First-principles data

Na4LiAt5 [R-3m]; r2SCAN+rVV10; ΔE(VB1–VB2): 0.00 eV
Ba2CaNpS6 [P21/c]; r2SCAN+rVV10; magnetic moment per atom: 0.00 Bohr magnetons per atom
Zr5Ge2As [I4/mcm, No. 140]; DFT-r2SCAN; average Zr Bader charge: 1.04 e; average Ge Bader charge: -1.66 e; average As Bader charge: -1.85 e
Sr2Pd4Ge3Bi [P-4m2, No. 115]; DFT-r2SCAN; formation energy: -0.67 eV atom⁻¹
ErPdCu4 [F-43m, No. 216]; DFT-r2SCAN; interband ε_2 at 3 eV: 11; interband ε_2 at 5 eV: 9.2
CaPbLa2O6 [R3, No. 146]; DFT-r2SCAN; ΔE_hull: 41 meV atom⁻¹; E_coh: 5.79 eV atom⁻¹; ρ_calc: 6.65 g cm⁻³; energy of formation including the spin-orbit interaction: -2.784 eV atom⁻¹
TaV3Mn4 [Pmmm, No. 47]; DFT-r2SCAN; average Bader volume per Ta atom: 15.7 Å^3; average Bader volume per V atom: 11.5 Å^3; average Bader volume per Mn atom: 14.6 Å^3
SnIrTe [P21]; DFT-r2SCAN; elastic constant C46: -22.1 GPa
TiNb2Mo6 [P-1]; DFT-r2SCAN; small-sphere absorption in water over the 400–700 nm range: 11 μm²/μm³; small-sphere absorption in water over the 700–1350 nm range: 3.4 μm²/μm³
SrPb2O2Se [P2_1/m, No. 11]; r2SCAN shifted to the HSE06 gap; long-wavelength refractive index: 2.52; ε_∞: 6.33; n(589 nm): 2.77; birefringence in the long-wavelength limit: 0.173; birefringence Δn at 589 nm: 0.259; Abbe number V_d: 6.5
Pd2CuP [Pnma]; DFT-r2SCAN; V/N: 14.0 Å^3/atom
LaMg8Cu4 [I4/mmm, No. 139]; DFT-r2SCAN; V/N: 19.0 Å^3/atom